Formula & Space group & System & Theory & Result \\
\hline
NbPb2 & P6222 & Mo substituting for Nb, 11.1% Mo & r2SCAN+rVV10 & density of states within about 0.4 eV of the Fermi level 0.563 states/eV per atom \\
ZrHf$_2$SeS$_5$ & - & sheet & HSE06@PBE & electron affinity 4.75 eV \\
ZnLiKS$_2$(100) surface & I-4m2 & 7.8 Å thick film & MS2 & ionization potential 5.58 eV \\
ordered W$_{0.5}$Mo$_{0.5}$S$_2$ & Cm & sheet, 1-layer & PBE+D3(BJ) & electron affinity 3.98 eV \\